Computed values

Si: the Si(001) surface with 1 As, 2 B and 1 H added, structure 93aa06 / PBEsol / E − E_initial -2.09 eV
HfO2: monoclinic HfO2 with 1 Al and 1 N added, and 1 Hf and 2 O removed, in charge state −2, structure a57ea3 / r2SCAN / E − E_initial -0.26 eV
SiO2: α-quartz with 1 F and 2 H added, in charge state −1, structure 9722ab / PBEsol / E − E_initial -1.25 eV